DFT results

HSE06 predicts that Cd4Bi3SbO14 in No. 12 has a theoretical bandgap of 0.96 eV. HSE12 gives C5N4 in No. 161 (+2% biaxial strain in the (11-20) plane) a theoretical bandgap of 8.19 eV. LAK gives indium orthophosphate in No. 180 (remark: doubtful) a directionally averaged hole effective mass (harmonic mean) of 3.968 m_0. r2SCAN predicts that Sr2ZrSnO6 in No. 25 (remark: doubtful) has an average electron effective mass of 0.33 m_0. PBEsol predicts that Ti2Ir2Co2CdGa in No. 115 has an incompressibility of 215 GPa. r2SCAN gives MnIr2Zn in No. 166 a unit cell dimension a of 4.256 Å, a c-axis length of 10.44 Å, a calculated density of 15.35 g/cc and a mean nearest-neighbour (NN) spacing of 2.602 Å. HSE06 gives Ba4NiAsO8 in No. 65 a largest on-site spin moment of 1.127 μB. r2SCAN-L gives KYIn2Cl6 in R3 an average electron effective mass of 0.99 m_0. v2-sregTM predicts that LiRhSe2 in No. 166 (remark: doubtful) has an average electron effective mass of 0.64 m_0. rev-vdW-DF2 gives molybdic anhydride in No. 63 (+2% uniaxial strain along [100], other dimensions held) a strain energy per atom of 6.866 meV per atom and an applied uniaxial stress (σ > 0 for tension) of 9.068 GPa. WC gives Sc2Ti2O7 in No. 227 (at 16 GPa) a theoretical bandgap of 2.33 eV. rMS-RPBEl gives CoNiGe2Si2 in No. 160 (+3% biaxial strain in the (0001) plane, other dimensions held) a N(E) within ~0.2 eV of EF of 0.250 states/eV per atom. PBEsol gives Hf6GeSi in No. 200 an incompressibility of 125 GPa. PET-OMat-S+D3(BJ) (machine-learned potential) predicts that C2H16Ga9N in No. 4 has an atomic volume of 14.0 Å³ per atom. PBEsol predicts that Ge2N2O in No. 44 (+1% biaxial strain in the (100) plane) (remark: without LO-TO splitting) has a top zone-centre optical mode of 872 cm^-1. r2SCAN gives Cd3Sn2SeTe4 in R3m (remark: doubtful: the cell's symmetry or starting geometry may have kept it from a lower structure) a N(E) within ~0.2 eV of EF of 0.182 states/eV per atom.